First-principles data

| Crystal | Case | Method | Remark | EB(O 1s) (adsorbate-free surface E_vac = 0, calibrated to one experimental line) [eV] | O 1s binding energy shift relative to the substrate peak [eV] |
|---|---|---|---|---|---|
| amorphous Al2O3 with 7.2 F per nm² | O atom (bonded to 2 H, and to Al of the surface; donating an H bond to F) of intact adsorbed H2O, coverage 0.90 per nm² | PBEsol ΔSCF on r2SCAN+rVV10 geometries | its lab check passed, but had no case like this; one small patch, and a learned potential made the glass; the surface is metastable, as it has a lower form; a bond of the surface opens | 541.57 | 3.83 |
| α-cristobalite SiO2(101) slab terminated by 2.4 Me3SiO and 2.4 OH groups per nm² of surface | O atom (in OH; bonded to H, and to C of the surface; accepting an H bond from O, donating an H bond to O) of reacted H2O2 (split into CH4O (with CH3 from the slab, with no bond to the surface) and OH (on Si)), 0.61 nm⁻² coverage | PBEsol ΔSCF on r2SCAN+rVV10 geometries | its lab check passed, but had no case like this; one of several forms of this termination; other products may be lower | 537.62 | 0.39 |
| hydroxylated (-111) surface of monoclinic HfO2 with 2.3 terminal and 2.3 bridging OH groups per nm² | surface O atom (bonded to 3 Hf, and to Zr of the adsorbate; 1.4 Å below the adsorbate-free surface's top heavy atom) beside intact adsorbed ZrCl4, 0.76 nm⁻² coverage | PBEsol ΔSCF on r2SCAN+rVV10 geometries | its lab check passed, but had no case like this; at best metastable, as a reacted form is lower; a bond of the surface opens | 535.56 | 0.22 |